Computed values

Compound & Space group & System & Theory & Remark & Result \\
\hline
α-cristobalite SiO2(101) slab terminated by 4.9 single Si–OH groups per nm² of surface & - & etch step (*O)2Si(OH)2 + H2O(g) → (*O)Si(OH)3 + *OH (H2O breaking the Si-O back bond; once the site has reacted with 1 H2O), simulation cell of 1.63 nm² & transition-state theory on HSE06-D3(BJ)//r²SCAN+rVV10 with a CCSD(T) cluster correction & r2SCAN+rVV10 missed its lab check on barriers; a higher saddle may lie on the way & common logarithm of the rate in s⁻¹ per empty site for crossing the barrier from the gas at 1 Torr and 250 °C -7.5; common logarithm of the rate in s⁻¹ per empty site for crossing the barrier from the gas at 1 Torr and 600 °C -3.9; log10 of the elementary-step rate constant in s⁻¹ from the adsorbed state at T = 25 °C -14.0; log10 of the elementary-step rate constant in s⁻¹ from the adsorbed state at T = 250 °C -2.9; log10 of the elementary-step rate constant in s⁻¹ from the adsorbed state at T = 600 °C 3.0 \\
Ir(111) at a terrace loading of 1.0 Cl/nm² & - & etch step *Ir + *Cl → IrCl(g) (the Ir is an adatom, and takes Cl from the terrace), surface area of 1.02 nm² per cell & r²SCAN+rVV10 & the saddle may be that of another motion & r(Ir-Cl) at the TS, bond formed 3.37 Å; length of the shortest of 3 scissile Ir-Cl bonds in the transition-state geometry 2.38 Å; Ir–Cl separation at the saddle point (longest of 3 bonds broken in the reaction) 3.23 Å; minimum possible magnitude of the TS imaginary frequency 95 1/cm \\
gaseous Fe(C4H6)(CO)2 & - & name: (butadiene)dicarbonyliron & B2GP-PLYP-D3(BJ)//ωB97X-D3(BJ) & not checked against measurements; spin-contaminated & vertical electron detachment energy of the anion 2.17 eV \\
4H-SiC & P63mc & interstitial O next to interstitial O, 4H polytype, charge -1, spin 1/2, about C1 symmetry, nucleus: Si with 2 O at 1.63 to 1.75 Å and 3 C at 1.87 to 1.95 Å, 1.95 Å from the atom with the most spin & r²SCAN on HSE06 geometries & this charge is never the stable one; the isotropic part lacks core polarization & A_iso(²⁹Si) 13.0 MHz; ²⁹Si anisotropic hyperfine parameter b (with A∥ = a + 2b) -3.95 MHz \\
gas-phase dissociation Mo(EtCp)2 → Mo(EtCp) + EtCp & - & - & r²SCAN-D4//ωB97X-D3(BJ) & not checked against measurements & bond cleavage energy at 0 K 5.18 eV \\
Si(100)-2×1:H, with a single H on every dimer atom & - & reaction PH2(tBu) → PH(tBu)* + H* (opening one of the surface's Si-Si bonds; PH2(tBu) = (tert-butyl)phosphine), A = 1.18 nm² per cell & ωB97M-V//r²SCAN+rVV10 & r2SCAN+rVV10 missed its lab check on barriers & Ea from the adsorbed state 1.42 eV; ETS relative to the separated reactants 0.98 eV \\
an isolated pair of neutral Pd atoms & - & lowest electronic state found, relative to the separate atoms & scalar-relativistic MP2 & not checked against measurements; less sure, as one determinant describes the pair poorly & interaction energy ΔE_int at 0.45 Å 4102.9 eV \\
aqueous cleavage of the B-N bond of B(OH)2-NHB(NH2)2 (a cluster model of boron nitride) by H3PO4 & - & 1 M etchant, 3 more waters treated explicitly, associative channel & ωB97M-V/SMD//B3LYP-D4 & this method missed its lab check & electronic part (gas phase) of the Gibbs activation barrier at 25 °C -71.3 kJ/mol; implicit-solvent correction to the activation free energy at 25 °C 29.4 kJ/mol; zero-point component ΔE_ZPE of the Gibbs activation energy at 25 °C 17.3 kJ/mol; ΔH‡_thermal (25 °C, excl. ZPE) -5.4 kJ/mol; entropic component of the activation free energy (−TΔS, 25 °C) 67.0 kJ/mol \\
Ru(C2H5)Cl(CO)3* + H* → RuCl(CO)3* + C2H6* on Ru(0001) & - & - & harmonic transition-state theory on optB88-vdW//rev-vdW-DF2 & the same calculation in rev-vdW-DF2 missed its lab check on barriers & log10 of the reverse rate constant in s⁻¹ at 300 °C, per site at unit coverages -1.8 \\
TaC & Fm-3m & randomly placed W atoms on Ta sites, 12.0 per 100 lattice sites, or 24% of the Ta sites & r²SCAN on PBEsol geometries & - & approximate relative contribution of tantalum to the PDOS at EF 57 %; approximate relative contribution of carbon to the PDOS at EF 15 %; approximate relative contribution of tungsten to the PDOS at EF 29 % \\
hexagonal CaGaGe & P63/mmc, hexagonal & r2SCAN-relaxed structure & LAK & - & average carrier speed at the Fermi level 4.61 ×10⁵ m/s \\
gas-phase reaction Mo(CO)5 + Si(NH2)4 → MoH(NHSi(NH2)3)(CO)5 & - & second reactant: a molecular model of an amino group; surface modeled: silicon nitride & r²SCAN-D4//ωB97X-D3(BJ) & not checked against measurements; the pair has a much lower bound form, so the molecule may stay on the site instead; the product's new H bridges the metal and a ligand's carbon & 298 K reaction enthalpy 58.2 kJ/mol \\
TiO2 (brookite, 8 f.u.) with Ba-for-Ti substitution (×1) and O vacancy (×1) & - & lowest-energy configuration found, zero stress & LDA & the same calculation in r2SCAN+rVV10 missed its lab check; the rutile cell is partly reconstructed; the brookite cell is probably only metastable; the brookite cell is partly reconstructed; these methods wrongly put other TiO2 phases below rutile; the brookite cell's phonons weren't tested & ΔE_tot w.r.t. the rutile-type phase -45.7 meV per formula unit \\
β-Si3N4(0001) with 6.0 OH/nm² and 6.0 NH/nm² & - & reaction O-H* + Ru(EtCp)(dmpd) → O-Ru(dmpd)* + EtCpH (Ru(EtCp)(dmpd) = (2,4-dimethylpentadienyl)(ethylcyclopentadienyl)ruthenium), 1.50 nm² surface unit cell, gas-phase pressure of 10 Pa & transition-state theory on r²SCAN+rVV10 & this method missed its lab check on sticking probabilities; the slab has a lower form; with estimated vibrations & log10(net TOF / s⁻¹) at 150 °C, without competing reactions -17.9; log10(net TOF / s⁻¹) at 250 °C, without competing reactions -14.7; log10(net TOF / s⁻¹) at 350 °C, without competing reactions -12.3; log10(net TOF / s⁻¹) at 450 °C, without competing reactions -10.6 \\
AlMe2(OiPr) adsorbed on bare RuAl(110) & - & coverage 1.00 per nm², reacted: split into AlC4H10O (on Al and Ru) and CH3 (on Ru), 1 Al-C bond opened & vdW-DF2 & the same calculation in r2SCAN+rVV10 missed its lab check; counts from the monomer, though the vapour can be largely dimers; other products may be lower & E_ads for reactive adsorption from the gas phase (negative if exothermic) -1.39 eV \\
a-InGaZnO4 (low density, 5.24 g/cc) & - & O atom (bonded to 2 In and 1 Ga; 2.86 Å from the defect) at interstitial H (charge -1; as H on metal; nearest metals Ga at 1.6 Å, In at 2.0 Å, Ga at 2.9 Å, Ga at 3.1 Å and Ga at 3.1 Å) & r²SCAN & not checked against measurements; a learned potential made the glass; usually not the lowest form at this charge; without the cell's charged background, about 0.2 eV higher per unit of positive charge; with the core hole its sign may differ & initial-state contribution to the O 1s binding energy shift from the average over O atoms in the defect-free film -0.19 eV; defect-induced initial-state shift in the O 1s binding energy of the same atom -0.22 eV \\
NiSi & Pnma & interstitial Mn & optB86b-vdW on r²SCAN geometries & not checked against measurements; it pushes an atom of Ni off its site & heat of solution of Mn from bulk manganese 1.06 eV \\
amorphous Al2O3 with 7.2 OH per nm² & - & reaction Ru(tmm)(CO)3 → Ru(tmm)(CO)2* + CO (Ru(tmm)(CO)3 = tricarbonyl(trimethylenemethane)ruthenium) at a full inhibitor layer of ethanol (bound by EtOH + OH* → C2H5O* + H2O; 5.4 per nm²), 1.11 nm² cell, gas at 10 Pa & transition-state theory on HSE06-D3(BJ)//r²SCAN+rVV10 & not checked against measurements; from a constrained structure, not a true saddle; one patch of a glass that a learned potential made; the slab has a lower form; with estimated vibrations & common logarithm of the forward reaction rate coefficient (per second, from the adsorbed state) at 250 °C -32.6 \\
bare Pt(111) & - & Mo atom (in Cl2MoO; bonded to O and 2 Cl, and to 3 Pt of the surface) of the adsorbed product of the step MoO2Cl2 → MoOCl2* + O*, coverage 0.94 per nm² & PBEsol ΔSCF on r²SCAN+rVV10 geometries & not checked against measurements; the program warned about the relaxation's electronic state; the product may have lower forms; less sure for a transition metal in a compound & Mo 3d5/2 CLS (reference: Mo bonded to 2 O and 2 Cl in MoO2Cl2 gas, adsorbate-free surface WF added) -3.92 eV \\
ferroelectric orthorhombic hafnium oxide & - & aluminum diffusing interstitially, path: the lowest for long-range travel along one line, charge +1 & r²SCAN & a rival form or path lies close; not checked against measurements & migration barrier at a hydrostatic volumetric strain of -1.5% 2.181 eV; hopping barrier for (001) biaxial strain of -2% 2.172 eV; hopping barrier for (001) biaxial strain of +2% 1.814 eV; hopping barrier at ε = -1% under uniaxial stress σ ∥ [100] 2.151 eV \\
initially bare Si0.5Ge0.5(100), with buckled dimers (p(2×2)), after adsorbing 0.8 HF per nm² & - & surface area of 1.23 nm² per cell & r²SCAN+rVV10 & one random arrangement of the alloy & mean Bader charge of added H bonded to 1 Ge -0.29 e; mean H-Ge bond distance for added H coordinated to 1 Ge 1.535 Å \\
gas-phase dissociative ionization e⁻ + MgH(vinyl) → Mg(vinyl)⁺ + H + 2 e⁻ & - & - & B2GP-PLYP-D3(BJ)//ωB97X-D3(BJ) & not checked against measurements & reaction threshold energy from thermochemistry at 0 K 9.54 eV \\
bare (100) face of W & - & one impact of a neutral 8 eV He atom, incident along the normal, on a line that passes 0.53 Å from W at the top and 1.73 Å from W 1.5 Å below the top, slab at 0 K & r²SCAN molecular dynamics & one trajectory, not a mean & maximum penetration depth of He below the topmost surface atom (negative if above it) -1.10 Å; smallest projectile–W internuclear distance during the collision 1.26 Å; highest recoil energy among the slab's tungsten atoms 0.43 eV \\
isolated neutral Cu–In atom pair & - & copper projectile, indium target at rest, energies in the laboratory system, classical scattering by the repulsive branch of the lowest state identified & scalar-relativistic r²SCAN & not checked against measurements & nuclear stopping cross-section Sn(E) at E = 155 eV 311 eV Å²; nuclear stopping cross-section Sn(E) at E = 466 eV 595 eV Å²; nuclear stopping cross-section Sn(E) at E = 1553 eV 1070 eV Å²; nuclear stopping cross-section Sn(E) at E = 4660 eV 1720 eV Å² \\